First-principles data

We ran r²SCAN+U on CrGeMoO$_6$ in P4$_2$nm, No. 102 and found that its mean atomic volume is 10.1 A^3/atom.